Calculated properties

Task: estimate the G0W0@ωB97X-D3(BJ)//ωB97X-D3(BJ) result for gaseous GaBr3(OMe2) (name: tribromo(dimethyl ether)gallium).
Answer: binding energy of occupied level 1, counted from the highest, with levels of like energy grouped 10.3 eV

Q: What does G0W0@ωB97X-D3(BJ)//ωB97X-D3(BJ) give for gaseous BMe2(OSiH3) (name: dimethyl(siloxy)borane)?
A: The binding energy of occupied level 1, counted from the highest, with levels of like energy grouped is 10.8 eV, the binding energy of occupied level 2, counted from the highest, with levels of like energy grouped is 12.0 eV, the binding energy of occupied level 3, counted from the highest, with levels of like energy grouped is 12.5 eV, the binding energy of occupied level 4, counted from the highest, with levels of like energy grouped is 13.3 eV, the binding energy of occupied level 5, counted from the highest, with levels of like energy grouped is 13.7 eV and the binding energy of occupied level 6, counted from the highest, with levels of like energy grouped is 13.8 eV.

Q: What does G0W0@ωB97X-D3(BJ)//ωB97X-D3(BJ) give for gaseous AsI (name: arsenic monoiodide) (remark: not checked against measurements)?
A: The binding energy of occupied level 1, counted from the highest, with levels of like energy grouped is 8.7 eV, the binding energy of occupied level 2, counted from the highest, with levels of like energy grouped is 10.3 eV, the binding energy of occupied level 3, counted from the highest, with levels of like energy grouped is 11.1 eV, the binding energy of occupied level 4, counted from the highest, with levels of like energy grouped is 11.1 eV, the binding energy of occupied level 5, counted from the highest, with levels of like energy grouped is 11.7 eV and the binding energy of occupied level 6, counted from the highest, with levels of like energy grouped is 17.0 eV.

Task: estimate the G0W0@ωB97X-D3(BJ)//ωB97X-D3(BJ) result for gaseous FeCpEt(CO) (name: carbonyl(cyclopentadienyl)(ethyl)iron) (remark: not checked against measurements; a ground state's spin is unsure).
Answer: binding energy of occupied level 1, counted from the highest, with levels of like energy grouped 7.2 eV, binding energy of occupied level 2, counted from the highest, with levels of like energy grouped 7.5 eV, binding energy of occupied level 3, counted from the highest, with levels of like energy grouped 8.3 eV, binding energy of occupied level 4, counted from the highest, with levels of like energy grouped 8.3 eV, binding energy of occupied level 5, counted from the highest, with levels of like energy grouped 9.4 eV and binding energy of occupied level 6, counted from the highest, with levels of like energy grouped 12.5 eV